Relaxed structures from a DFT study of Li on Zn's site next to Li on Zn's site in ZnO (P63mc)

They can include metastable forms and reference structures, such as a clean host or a free molecule. Learned potentials proposed many of the starting structures, and made any amorphous part.

A periodic cell (Li2O150Zn148), relaxed in HSE06:
300
Lattice="16.2469 0 0 -8.1234 14.0702 0 0 0 15.663" pbc="T T T"
Zn 6.448 1.911 0.009
Zn 9.761 1.925 0
Zn 13.001 1.861 0.002
Zn -1.615 4.648 0.002
Zn 8.12 4.721 0
Zn 11.365 4.667 0.003
Zn -3.25 7.362 0.02
Zn 6.502 7.522 -0.001
Zn -4.769 10.207 0.004
Zn -1.732 10.193 0.005
Zn 1.61 10.303 0.011
Zn 8.151 10.368 -0.001
Zn 3.301 13.125 0.001
Li -6.786 13.324 0.13
Zn 0.315 13.345 0.142
Li -3.279 13.393 0.174
O -0.007 1.877 1.984
O 3.246 1.904 1.994
O 6.503 1.901 1.996
O 9.735 1.867 1.983
O 12.985 1.867 1.988
O -1.63 4.681 1.987
O 1.613 4.708 1.98
O 4.872 4.71 1.982
O 8.13 4.705 1.985
O 11.367 4.679 1.988
O -3.25 7.486 1.999
O -0.012 7.518 1.974
O 3.243 7.515 1.983
O 6.499 7.514 1.985
O 9.758 7.518 1.974
O -4.854 10.328 1.957
O -1.637 10.327 1.959
O 1.614 10.322 1.989
O 4.868 10.322 1.984
O 8.127 10.318 1.986
O -6.5 13.136 1.983
O -0.004 13.135 2.003
O 3.231 13.126 1.982
O 6.49 13.129 1.983
O -3.249 13.176 2.034
Zn 1.632 0.92 2.581
Zn 11.366 0.934 2.617
Zn 14.626 0.933 2.603
Zn 4.861 0.957 2.618
Zn 8.1 0.972 2.649
Zn 0.004 3.743 2.607
Zn 12.996 3.743 2.612
Zn 3.242 3.769 2.6
Zn 6.494 3.778 2.609
Zn 9.739 3.751 2.617
Zn -1.618 6.552 2.615
Zn 1.617 6.577 2.603
Zn 4.873 6.581 2.608
Zn 8.128 6.585 2.604
Zn 11.361 6.557 2.614
Zn -3.255 9.368 2.619
Zn -0.014 9.387 2.611
Zn 3.249 9.384 2.613
Zn 6.504 9.393 2.606
Zn 9.757 9.401 2.596
Zn -4.875 12.241 2.563
Zn -1.683 12.209 2.596
Zn 4.878 12.197 2.613
Zn 8.151 12.21 2.589
Zn 1.633 12.176 2.653
O 1.621 0.946 4.585
O 8.122 0.94 4.615
O 11.365 0.934 4.601
O 14.616 0.937 4.593
O 4.876 0.96 4.616
O 9.743 3.747 4.6
O 12.993 3.747 4.598
O -0.001 3.754 4.594
O 3.246 3.772 4.59
O 6.5 3.768 4.595
O -1.623 6.561 4.597
O 1.621 6.576 4.59
O 4.872 6.578 4.594
O 8.125 6.574 4.59
O 11.368 6.56 4.597
O -3.248 9.374 4.593
O -0.004 9.384 4.592
O 3.244 9.387 4.598
O 6.496 9.386 4.594
O 9.752 9.382 4.583
O -4.873 12.191 4.582
O -1.618 12.191 4.591
O 1.622 12.195 4.618
O 4.865 12.198 4.598
O 8.116 12.194 4.589
Zn 0.001 1.872 5.21
Zn 3.235 1.891 5.201
Zn 6.496 1.895 5.225
Zn 9.749 1.877 5.24
Zn 12.997 1.87 5.221
Zn -1.626 4.682 5.219
Zn 1.62 4.697 5.215
Zn 4.87 4.7 5.216
Zn 8.124 4.701 5.221
Zn 11.37 4.684 5.222
Zn -3.251 7.495 5.215
Zn -0.003 7.505 5.219
Zn 3.246 7.508 5.219
Zn 6.499 7.511 5.217
Zn 9.748 7.512 5.215
Zn -4.875 10.328 5.205
Zn -1.628 10.322 5.218
Zn 1.62 10.314 5.234
Zn 4.874 10.321 5.222
Zn 8.126 10.325 5.208
Zn -6.498 13.136 5.187
Zn -3.256 13.139 5.19
Zn -0.009 13.133 5.233
Zn 3.251 13.134 5.24
Zn 6.501 13.131 5.215
O -0.003 1.872 7.2
O 3.236 1.888 7.19
O 6.511 1.888 7.207
O 9.746 1.872 7.223
O 12.994 1.868 7.208
O -1.626 4.681 7.204
O 1.62 4.695 7.202
O 4.873 4.697 7.203
O 8.126 4.696 7.207
O 11.37 4.681 7.207
O -3.25 7.492 7.199
O -0.001 7.503 7.203
O 3.247 7.508 7.206
O 6.499 7.508 7.204
O 9.748 7.504 7.2
O -4.874 10.312 7.194
O -1.625 10.313 7.204
O 1.623 10.321 7.218
O 4.873 10.32 7.209
O 8.124 10.32 7.198
O -6.501 13.134 7.183
O -3.248 13.135 7.192
O 0.002 13.134 7.217
O 3.246 13.129 7.225
O 6.497 13.129 7.205
Zn 1.625 0.933 7.82
Zn 8.118 0.937 7.846
Zn 11.374 0.937 7.843
Zn 14.625 0.935 7.829
Zn 4.867 0.955 7.783
Zn 0.003 3.745 7.826
Zn 12.997 3.744 7.829
Zn 3.246 3.757 7.824
Zn 6.496 3.763 7.83
Zn 9.743 3.752 7.836
Zn -1.623 6.556 7.823
Zn 1.624 6.566 7.831
Zn 4.874 6.571 7.829
Zn 8.122 6.572 7.829
Zn 11.368 6.56 7.822
Zn -3.253 9.37 7.81
Zn -0.001 9.374 7.83
Zn 3.251 9.381 7.834
Zn 6.502 9.385 7.827
Zn 9.745 9.381 7.819
Zn -4.881 12.195 7.797
Zn -1.628 12.193 7.813
Zn 4.879 12.194 7.838
Zn 8.13 12.198 7.823
Zn 1.62 12.195 7.85
O 1.63 0.923 9.809
O 8.115 0.925 9.839
O 11.37 0.933 9.83
O 14.625 0.933 9.815
O 4.871 0.974 9.764
O 0.006 3.74 9.813
O 9.741 3.744 9.822
O 12.997 3.741 9.815
O 3.248 3.758 9.809
O 6.497 3.763 9.814
O -1.618 6.549 9.808
O 1.626 6.565 9.817
O 4.875 6.573 9.815
O 8.123 6.57 9.815
O 11.365 6.552 9.807
O -3.25 9.357 9.796
O 0.004 9.37 9.816
O 3.25 9.383 9.821
O 6.503 9.385 9.814
O 9.745 9.375 9.806
O -4.877 12.184 9.788
O -1.622 12.183 9.805
O 1.614 12.196 9.844
O 4.877 12.195 9.826
O 8.137 12.197 9.814
Zn -3.256 13.168 10.333
Zn 0.011 1.862 10.443
Zn 3.245 1.88 10.438
Zn 6.484 1.887 10.436
Zn 9.743 1.87 10.445
Zn 13.004 1.867 10.445
Zn -1.62 4.672 10.435
Zn 1.624 4.686 10.44
Zn 4.868 4.694 10.441
Zn 8.119 4.695 10.44
Zn 11.373 4.678 10.435
Zn -3.25 7.479 10.419
Zn -0.002 7.492 10.44
Zn 3.249 7.503 10.442
Zn 6.499 7.51 10.44
Zn 9.749 7.503 10.437
Zn -4.871 10.306 10.404
Zn -1.632 10.299 10.407
Zn 1.624 10.31 10.443
Zn 4.879 10.316 10.443
Zn 8.128 10.324 10.441
Zn 3.253 13.128 10.448
Zn 6.512 13.129 10.444
Zn -6.487 13.128 10.455
Zn -0.017 13.124 10.461
O -3.245 13.215 12.298
O 0.014 1.85 12.423
O 3.241 1.885 12.412
O 6.497 1.894 12.418
O 9.735 1.858 12.437
O 12.997 1.857 12.433
O -1.62 4.661 12.42
O 1.621 4.692 12.424
O 4.869 4.7 12.426
O 8.123 4.7 12.426
O 11.371 4.667 12.421
O -3.247 7.454 12.4
O -0.006 7.501 12.429
O 3.246 7.509 12.428
O 6.5 7.514 12.426
O 9.756 7.508 12.426
O -4.851 10.3 12.396
O -1.641 10.295 12.399
O 1.616 10.314 12.435
O 4.877 10.316 12.43
O 8.137 10.324 12.423
O 3.24 13.121 12.44
O 6.521 13.122 12.427
O -6.43 13.098 12.456
O -0.06 13.1 12.487
Zn -4.772 12.189 12.937
Zn -1.734 12.179 12.932
Zn 8.094 0.941 13.035
Zn 0.011 3.726 13.046
Zn 9.738 3.747 13.038
Zn 12.999 3.736 13.05
Zn -1.621 6.534 13.044
Zn 11.368 6.544 13.042
Zn 1.625 6.562 13.049
Zn 8.124 6.576 13.047
Zn -3.252 9.321 13.025
Zn -0.013 9.376 13.037
Zn 9.759 9.39 13.036
Zn 1.611 12.186 13.036
Zn 4.893 12.194 13.042
Zn 1.645 0.919 13.102
Zn 11.371 0.932 13.053
Zn 14.636 0.927 13.057
Zn 4.863 0.964 13.087
Zn 3.246 3.748 13.057
Zn 6.493 3.765 13.053
Zn 4.876 6.573 13.05
Zn 3.253 9.381 13.053
Zn 6.514 9.391 13.056
Zn 8.159 12.2 13.097
O -3.971 11.924 14.844
O -2.491 11.926 14.85
O 1.628 0.95 15.046
O 11.352 0.929 15.046
O 14.617 0.934 15.041
O 4.871 1.004 15.03
O 8.108 0.968 15.035
O 0.005 3.746 15.03
O 12.989 3.736 15.038
O 3.245 3.78 15.038
O 6.507 3.786 15.038
O 9.733 3.763 15.026
O -1.601 6.519 15.03
O 11.344 6.527 15.028
O 1.617 6.589 15.036
O 4.877 6.587 15.036
O 8.132 6.595 15.034
O -3.249 9.178 14.999
O -0.046 9.423 15.034
O 3.238 9.396 15.041
O 6.52 9.394 15.04
O 9.8 9.428 15.03
O 1.614 12.193 15.039
O 4.882 12.188 15.029
O 8.14 12.206 15.044
Zn 0.024 1.864 15.653
Zn 3.234 1.869 15.656
Zn 1.619 4.698 15.655
Zn 4.866 4.704 15.657
Zn -0.012 7.509 15.652
Zn 3.249 7.511 15.66
Zn 9.756 7.53 15.65
Zn 4.888 10.313 15.66
Zn 6.531 13.117 15.653

A periodic cell (Li2O150Zn148, charge -1, net moment 1 μB), relaxed in HSE06:
300
Lattice="16.2469 0 0 -8.1234 14.0702 0 0 0 15.663" pbc="T T T"
Zn 9.741 1.872 0
Zn 13 1.872 0.001
Zn -1.624 4.686 0.002
Zn 8.12 4.687 0.002
Zn 11.371 4.689 0.002
Zn -3.243 7.494 0.003
Zn 0 7.508 0
Zn 3.249 7.504 -0.001
Zn 6.497 7.508 0
Zn 9.741 7.502 0.002
Zn -4.868 10.246 0.027
Zn 8.129 10.36 -0.001
Zn 3.242 13.133 -0.001
Li -3.155 13.228 0.066
Li -6.741 13.294 0.11
O -0.005 1.882 1.986
O 3.248 1.888 1.992
O 6.506 1.887 1.988
O 9.751 1.879 1.988
O 12.995 1.878 1.988
O -1.628 4.693 1.989
O 1.621 4.696 1.986
O 4.875 4.697 1.986
O 8.127 4.696 1.989
O 11.373 4.693 1.989
O -3.251 7.505 1.988
O -0.001 7.504 1.987
O 3.248 7.507 1.987
O 6.498 7.505 1.988
O 9.748 7.506 1.988
O -4.877 10.312 1.986
O -1.623 10.312 1.987
O 1.625 10.317 1.984
O 4.871 10.318 1.985
O 8.119 10.312 1.99
O -6.507 13.133 1.986
O -3.245 13.139 2.003
O 0.004 13.132 1.984
O 3.249 13.132 1.987
O 6.494 13.131 1.985
Zn -4.872 12.239 2.549
Zn 1.632 0.914 2.579
Zn 4.871 0.917 2.574
Zn 8.117 0.935 2.598
Zn 11.372 0.937 2.608
Zn 14.627 0.935 2.6
Zn 0.002 3.749 2.605
Zn 3.249 3.748 2.599
Zn 6.496 3.752 2.604
Zn 9.746 3.752 2.61
Zn 12.998 3.751 2.61
Zn -1.624 6.568 2.611
Zn 1.624 6.567 2.608
Zn 4.873 6.567 2.608
Zn 8.122 6.57 2.611
Zn 11.372 6.569 2.611
Zn -3.247 9.389 2.611
Zn -0.003 9.385 2.605
Zn 3.248 9.383 2.607
Zn 6.498 9.384 2.607
Zn 9.743 9.388 2.613
Zn -1.655 12.21 2.578
Zn 1.618 12.196 2.602
Zn 4.877 12.196 2.604
Zn 8.149 12.206 2.587
O 1.621 0.944 4.588
O 4.876 0.948 4.589
O 8.128 0.941 4.591
O 11.373 0.939 4.597
O 14.618 0.94 4.592
O -0.003 3.757 4.596
O 3.248 3.762 4.592
O 6.501 3.76 4.595
O 9.749 3.754 4.598
O 12.996 3.754 4.599
O -1.626 6.567 4.599
O 1.624 6.569 4.598
O 4.873 6.57 4.598
O 8.123 6.568 4.599
O 11.372 6.565 4.599
O -3.25 9.376 4.598
O 0.003 9.377 4.595
O 3.249 9.38 4.597
O 6.495 9.378 4.597
O 9.746 9.377 4.6
O -4.877 12.189 4.58
O -1.617 12.19 4.59
O 1.628 12.193 4.593
O 4.871 12.194 4.595
O 8.115 12.191 4.592
Zn 0.002 1.875 5.206
Zn 3.249 1.877 5.194
Zn 6.496 1.877 5.203
Zn 9.746 1.876 5.217
Zn 12.998 1.875 5.218
Zn -1.625 4.69 5.22
Zn 1.625 4.69 5.216
Zn 4.873 4.69 5.216
Zn 8.123 4.691 5.22
Zn 11.372 4.69 5.222
Zn -3.25 7.505 5.221
Zn 0 7.505 5.22
Zn 3.249 7.505 5.22
Zn 6.497 7.505 5.221
Zn 9.748 7.505 5.222
Zn -4.875 10.33 5.205
Zn -1.624 10.323 5.207
Zn 1.624 10.32 5.217
Zn 4.873 10.32 5.218
Zn 8.121 10.322 5.211
Zn -6.496 13.132 5.185
Zn -3.253 13.133 5.177
Zn -0.003 13.132 5.205
Zn 3.248 13.132 5.217
Zn 6.5 13.132 5.209
O -0.004 1.878 7.197
O 3.247 1.881 7.188
O 6.503 1.88 7.194
O 9.75 1.878 7.205
O 12.996 1.877 7.206
O -1.626 4.69 7.208
O 1.624 4.692 7.205
O 4.874 4.692 7.205
O 8.124 4.692 7.208
O 11.373 4.69 7.21
O -3.25 7.501 7.208
O 0 7.504 7.208
O 3.249 7.505 7.209
O 6.498 7.504 7.209
O 9.747 7.502 7.209
O -4.875 10.316 7.2
O -1.623 10.315 7.198
O 1.625 10.318 7.206
O 4.873 10.319 7.207
O 8.121 10.316 7.202
O -6.501 13.133 7.186
O -3.249 13.133 7.181
O 0.004 13.134 7.196
O 3.249 13.133 7.206
O 6.495 13.133 7.2
Zn 1.626 0.938 7.809
Zn 4.872 0.939 7.801
Zn 8.121 0.938 7.823
Zn 11.372 0.938 7.83
Zn 14.624 0.938 7.826
Zn 0.001 3.75 7.828
Zn 3.249 3.749 7.825
Zn 6.497 3.75 7.827
Zn 9.747 3.751 7.832
Zn 12.998 3.751 7.832
Zn -1.624 6.566 7.832
Zn 1.625 6.565 7.833
Zn 4.873 6.565 7.833
Zn 8.122 6.566 7.833
Zn 11.372 6.566 7.833
Zn -3.248 9.382 7.821
Zn -0.001 9.382 7.829
Zn 3.249 9.382 7.833
Zn 6.499 9.382 7.831
Zn 9.747 9.383 7.823
Zn -4.874 12.2 7.807
Zn -1.627 12.197 7.806
Zn 1.622 12.196 7.828
Zn 4.875 12.196 7.83
Zn 8.125 12.197 7.814
O 1.625 0.939 9.795
O 4.874 0.943 9.787
O 8.122 0.938 9.809
O 11.372 0.938 9.817
O 14.623 0.938 9.812
O 3.249 3.75 9.81
O 0.001 3.751 9.814
O 6.497 3.752 9.813
O 9.747 3.752 9.818
O 12.997 3.751 9.819
O -1.623 6.565 9.819
O 1.625 6.565 9.819
O 4.873 6.565 9.819
O 8.122 6.566 9.82
O 11.372 6.566 9.82
O -3.246 9.378 9.809
O 0 9.38 9.815
O 3.249 9.381 9.819
O 6.499 9.381 9.818
O 9.744 9.379 9.811
O -4.874 12.194 9.798
O -1.621 12.193 9.792
O 1.624 12.195 9.814
O 4.874 12.195 9.817
O 8.122 12.195 9.802
Zn 0.007 1.871 10.441
Zn 3.251 1.868 10.441
Zn 6.491 1.872 10.439
Zn 9.743 1.873 10.442
Zn 13 1.873 10.443
Zn -1.622 4.687 10.443
Zn 1.628 4.685 10.444
Zn 4.871 4.685 10.445
Zn 8.119 4.687 10.444
Zn 11.372 4.688 10.445
Zn -3.248 7.505 10.44
Zn 0.001 7.506 10.444
Zn 3.249 7.504 10.445
Zn 6.497 7.506 10.446
Zn 9.746 7.506 10.443
Zn -4.873 10.317 10.42
Zn -1.625 10.327 10.439
Zn 1.623 10.321 10.445
Zn 4.875 10.32 10.445
Zn 8.124 10.326 10.443
Zn -6.501 13.137 10.423
Zn -3.242 13.141 10.411
Zn -0.006 13.132 10.441
Zn 3.248 13.131 10.444
Zn 6.504 13.132 10.444
O 0.003 1.87 12.42
O 3.249 1.865 12.414
O 6.496 1.873 12.417
O 9.746 1.875 12.427
O 12.998 1.874 12.428
O -1.623 4.687 12.427
O 1.627 4.687 12.428
O 4.871 4.687 12.428
O 8.121 4.689 12.428
O 11.372 4.689 12.43
O -3.249 7.501 12.426
O 0.001 7.506 12.429
O 3.249 7.505 12.43
O 6.497 7.507 12.43
O 9.747 7.505 12.429
O -4.873 10.314 12.408
O -1.628 10.324 12.419
O 1.623 10.32 12.429
O 4.875 10.319 12.43
O 8.126 10.325 12.424
O -6.492 13.129 12.407
O -3.245 13.137 12.386
O -0.006 13.132 12.42
O 3.248 13.131 12.428
O 6.504 13.131 12.424
Zn -3.245 9.383 13.043
Zn 9.747 9.386 13.049
Zn -4.869 12.211 12.966
Zn 1.63 0.93 13.096
Zn 4.871 0.925 13.099
Zn 8.114 0.936 13.056
Zn 11.371 0.937 13.055
Zn 14.629 0.936 13.057
Zn 0.005 3.742 13.054
Zn 3.25 3.729 13.063
Zn 6.493 3.74 13.057
Zn 9.744 3.749 13.055
Zn 12.999 3.749 13.055
Zn -1.622 6.563 13.052
Zn 1.625 6.561 13.056
Zn 4.873 6.561 13.056
Zn 8.12 6.564 13.053
Zn 11.372 6.566 13.054
Zn -0.008 9.388 13.057
Zn 3.248 9.383 13.056
Zn 6.505 9.387 13.059
Zn -1.641 12.208 13.091
Zn 1.614 12.2 13.057
Zn 4.88 12.199 13.056
Zn 8.136 12.205 13.095
O -4.663 12.077 14.947
O 8.126 0.942 15.037
O 11.372 0.941 15.039
O 14.618 0.941 15.04
O 1.615 0.95 15.038
O 4.879 0.959 15.037
O 3.247 3.75 15.042
O -0.007 3.76 15.036
O 6.505 3.759 15.038
O 9.749 3.753 15.04
O 12.995 3.753 15.04
O -1.623 6.563 15.038
O 1.623 6.566 15.04
O 4.874 6.566 15.041
O 8.122 6.566 15.039
O 11.371 6.567 15.041
O -3.243 9.365 15.031
O -0.005 9.378 15.04
O 3.248 9.382 15.041
O 6.504 9.381 15.042
O 9.747 9.377 15.037
O -1.639 12.192 15.035
O 1.617 12.2 15.04
O 4.868 12.198 15.039
O 8.127 12.199 15.042
Zn 3.25 1.82 15.653
Zn 0.021 1.869 15.654
Zn 6.471 1.86 15.656
Zn 1.629 4.679 15.659
Zn 4.869 4.677 15.658
Zn 1.617 10.324 15.658
Zn 4.878 10.322 15.659
Zn -1.631 10.359 15.659
Zn -0.045 13.125 15.653
Zn 6.52 13.122 15.653

A periodic cell (Li2O150Zn148, charge -2), relaxed in HSE06:
300
Lattice="16.2469 0 0 -8.1234 14.0702 0 0 0 15.663" pbc="T T T"
Zn 9.742 1.873 0.004
Zn 13.002 1.873 0.004
Zn -1.624 4.687 0.004
Zn 8.121 4.687 0.004
Zn 11.372 4.691 0.005
Zn -3.255 7.518 0.002
Zn -0.005 7.507 0
Zn 3.249 7.502 -0.001
Zn 6.503 7.507 0
Zn 9.752 7.518 0.002
Zn 3.249 13.133 0.002
O -0.012 1.887 1.989
O 3.249 1.888 1.986
O 6.509 1.887 1.989
O 9.752 1.879 1.993
O 12.992 1.879 1.993
O -1.629 4.693 1.993
O 1.622 4.696 1.988
O 4.875 4.696 1.988
O 8.126 4.693 1.993
O 11.372 4.689 1.994
O -3.249 7.496 1.992
O 0.001 7.501 1.991
O 3.249 7.504 1.99
O 6.496 7.501 1.991
O 9.746 7.496 1.992
O -4.875 10.3 1.985
O -1.618 10.307 1.986
O 1.627 10.315 1.987
O 4.87 10.315 1.987
O 8.115 10.307 1.986
O -6.512 13.134 2.002
O -3.238 13.134 2.002
O 0.013 13.134 1.989
O 3.249 13.133 1.992
O 6.484 13.134 1.989
Zn -4.875 12.23 2.499
Zn 1.629 0.905 2.553
Zn 4.869 0.905 2.553
Zn 8.116 0.934 2.599
Zn 11.372 0.936 2.61
Zn 14.628 0.934 2.599
Zn 0.002 3.747 2.603
Zn 3.249 3.741 2.595
Zn 6.495 3.747 2.603
Zn 9.746 3.752 2.613
Zn 12.998 3.752 2.612
Zn -1.625 6.568 2.611
Zn 1.624 6.564 2.609
Zn 4.873 6.564 2.609
Zn 8.122 6.568 2.611
Zn 11.372 6.57 2.61
Zn -3.254 9.391 2.59
Zn -0.004 9.383 2.602
Zn 3.249 9.381 2.608
Zn 6.502 9.384 2.602
Zn 9.751 9.391 2.59
Zn -1.654 12.208 2.561
Zn 1.62 12.194 2.604
Zn 4.877 12.194 2.604
Zn 8.151 12.208 2.561
O 8.129 0.941 4.594
O 11.372 0.939 4.602
O 14.615 0.941 4.594
O 1.619 0.95 4.578
O 4.878 0.95 4.578
O -0.004 3.759 4.597
O 3.249 3.763 4.591
O 6.501 3.759 4.597
O 9.749 3.753 4.603
O 12.995 3.753 4.603
O -1.624 6.565 4.602
O 1.625 6.568 4.6
O 4.872 6.568 4.6
O 8.122 6.565 4.602
O 11.372 6.563 4.602
O -3.246 9.372 4.589
O 0.005 9.375 4.596
O 3.249 9.378 4.599
O 6.492 9.375 4.596
O 9.743 9.372 4.589
O -4.875 12.187 4.563
O -1.611 12.187 4.582
O 1.63 12.191 4.597
O 4.867 12.191 4.597
O 8.108 12.187 4.582
Zn 0.005 1.873 5.2
Zn 3.249 1.871 5.183
Zn 6.492 1.873 5.2
Zn 9.745 1.875 5.22
Zn 12.999 1.875 5.22
Zn -1.624 4.69 5.222
Zn 1.625 4.688 5.216
Zn 4.872 4.688 5.216
Zn 8.122 4.69 5.222
Zn 11.372 4.691 5.225
Zn -3.251 7.508 5.217
Zn -0.001 7.505 5.221
Zn 3.249 7.504 5.223
Zn 6.498 7.505 5.221
Zn 9.748 7.508 5.217
Zn -4.875 10.33 5.179
Zn -1.627 10.323 5.199
Zn 1.623 10.318 5.218
Zn 4.874 10.318 5.218
Zn 8.124 10.323 5.199
Zn -6.494 13.129 5.151
Zn -3.255 13.129 5.151
Zn -0.005 13.13 5.202
Zn 3.249 13.131 5.22
Zn 6.502 13.13 5.202
O -0.005 1.879 7.193
O 3.249 1.88 7.18
O 6.502 1.879 7.193
O 9.749 1.877 7.209
O 12.995 1.878 7.209
O -1.626 4.691 7.211
O 1.623 4.692 7.206
O 4.874 4.692 7.206
O 8.123 4.691 7.211
O 11.372 4.69 7.214
O -3.25 7.502 7.207
O 0 7.503 7.211
O 3.249 7.504 7.212
O 6.497 7.503 7.211
O 9.747 7.502 7.207
O -4.875 10.313 7.178
O -1.624 10.315 7.193
O 1.625 10.317 7.208
O 4.872 10.317 7.208
O 8.121 10.314 7.193
O -6.503 13.133 7.16
O -3.247 13.133 7.16
O 0.003 13.133 7.195
O 3.249 13.132 7.209
O 6.494 13.133 7.195
Zn 1.627 0.931 7.798
Zn 4.87 0.931 7.798
Zn 8.118 0.936 7.824
Zn 11.372 0.937 7.835
Zn 14.626 0.936 7.824
Zn 0.001 3.747 7.829
Zn 3.249 3.744 7.824
Zn 6.496 3.747 7.829
Zn 9.746 3.751 7.837
Zn 12.998 3.751 7.837
Zn -1.626 6.568 7.836
Zn 1.623 6.564 7.837
Zn 4.874 6.564 7.837
Zn 8.124 6.568 7.836
Zn 11.372 6.57 7.835
Zn -3.255 9.388 7.818
Zn -0.006 9.384 7.831
Zn 3.249 9.382 7.837
Zn 6.503 9.384 7.831
Zn 9.752 9.388 7.818
Zn -4.875 12.199 7.781
Zn -1.634 12.198 7.803
Zn 1.62 12.196 7.831
Zn 4.877 12.196 7.831
Zn 8.131 12.198 7.803
O 1.625 0.937 9.781
O 4.872 0.937 9.781
O 8.121 0.937 9.809
O 11.372 0.938 9.82
O 14.623 0.938 9.809
O 3.249 3.75 9.809
O 0 3.751 9.814
O 6.497 3.751 9.814
O 9.747 3.752 9.822
O 12.997 3.752 9.822
O -1.626 6.567 9.821
O 1.623 6.565 9.823
O 4.874 6.565 9.823
O 8.123 6.567 9.821
O 11.372 6.568 9.82
O -3.252 9.383 9.803
O -0.002 9.382 9.816
O 3.249 9.381 9.823
O 6.499 9.382 9.816
O 9.749 9.383 9.803
O -4.875 12.195 9.763
O -1.627 12.195 9.787
O 1.623 12.195 9.816
O 4.874 12.195 9.816
O 8.124 12.195 9.787
Zn 0.012 1.865 10.441
Zn 3.249 1.861 10.438
Zn 6.485 1.865 10.441
Zn 9.741 1.871 10.447
Zn 13.003 1.871 10.447
Zn -1.621 4.689 10.449
Zn 1.627 4.682 10.449
Zn 4.87 4.682 10.449
Zn 8.118 4.689 10.449
Zn 11.372 4.693 10.449
Zn -3.251 7.517 10.447
Zn 9.748 7.517 10.447
Zn -4.875 10.34 10.442
Zn -1.633 10.33 10.443
Zn 8.13 10.33 10.443
Zn -6.489 13.13 10.43
Zn -3.261 13.13 10.43
Zn -0.015 13.129 10.444
Zn 3.249 13.129 10.449
Zn 6.512 13.129 10.444
Zn -0.002 7.508 10.45
Zn 3.249 7.504 10.451
Zn 6.499 7.508 10.45
Zn 1.619 10.321 10.45
Zn 4.878 10.321 10.45
O 0.001 1.873 12.415
O 3.249 1.868 12.405
O 6.496 1.873 12.415
O 9.746 1.875 12.43
O 12.998 1.875 12.43
O -1.623 4.691 12.432
O 1.626 4.687 12.43
O 4.871 4.687 12.43
O 8.12 4.691 12.432
O 11.372 4.692 12.433
O -3.25 7.509 12.428
O 0 7.507 12.433
O 3.249 7.504 12.435
O 6.497 7.507 12.433
O 9.747 7.509 12.428
O -4.875 10.33 12.408
O -1.63 10.322 12.417
O 1.622 10.319 12.433
O 4.875 10.319 12.433
O 8.127 10.322 12.417
O -6.494 13.133 12.386
O -3.256 13.133 12.386
O -0.007 13.131 12.418
O 3.249 13.129 12.431
O 6.504 13.131 12.418
Zn 1.634 0.909 13.097
Zn 4.863 0.909 13.097
Zn 8.109 0.931 13.058
Zn 11.372 0.935 13.058
Zn 14.635 0.931 13.058
Zn 0.005 3.735 13.062
Zn 3.249 3.721 13.067
Zn 6.492 3.735 13.062
Zn 9.744 3.75 13.058
Zn 13 3.75 13.058
Zn -1.629 6.57 13.06
Zn 1.622 6.56 13.061
Zn 4.875 6.56 13.061
Zn 8.126 6.57 13.06
Zn 11.372 6.575 13.058
Zn -3.264 9.404 13.063
Zn -0.017 9.393 13.064
Zn 3.249 9.385 13.062
Zn 6.514 9.393 13.064
Zn 9.761 9.404 13.063
Zn -1.663 12.211 13.099
Zn 1.609 12.201 13.063
Zn 4.888 12.201 13.063
Zn 8.16 12.211 13.099
Zn -4.875 12.225 13.157
O 8.133 0.945 15.038
O 11.372 0.943 15.042
O 14.611 0.945 15.038
O 1.615 0.96 15.029
O 4.882 0.96 15.029
O -0.011 3.755 15.042
O 3.249 3.75 15.043
O 6.508 3.755 15.042
O 9.751 3.753 15.043
O 12.993 3.753 15.043
O -1.629 6.563 15.044
O 1.622 6.563 15.045
O 4.875 6.563 15.045
O 8.126 6.563 15.044
O 11.372 6.56 15.042
O -3.254 9.368 15.039
O -0.004 9.375 15.044
O 3.249 9.381 15.046
O 6.502 9.375 15.044
O 9.751 9.368 15.039
O -1.606 12.188 15.032
O 1.628 12.2 15.044
O 4.869 12.2 15.044
O 8.103 12.188 15.032
O -4.875 12.207 15.051
Zn 3.249 1.8 15.642
Zn -4.875 10.414 15.64
Zn -1.653 10.362 15.649
Zn 8.15 10.362 15.649
Zn 0.03 1.844 15.654
Zn 6.467 1.844 15.654
Zn 1.627 4.67 15.659
Zn 4.87 4.67 15.659
Zn 1.612 10.325 15.658
Zn 4.885 10.325 15.658
Li -6.456 13.126 15.655
Li -3.293 13.126 15.655
Zn -0.046 13.125 15.654
Zn 6.543 13.125 15.654
